Computed values

Calculations on a substitutional Mg impurity at the Al site neighboring a H interstitial defect (Mg(Al)–H(i)) in wurtzite aluminum nitride (P63mc) (charge -1, spin 1/2, about Cs symmetry, nucleus: Al with 4 N at 1.87 to 1.92 Å and 1 H at 1.97 Å, 1.97 Å from the atom with the most spin, mean of 2 alike) with hybrid DFT (HSE06) (remark: this charge is never the stable one; the isotropic part lacks core polarization) yield an isotropic ²⁷Al HFCC of -13.6 MHz and a ²⁷Al dipolar hyperfine coupling b (A_∥ = a_iso + 2b) of 1.40 MHz.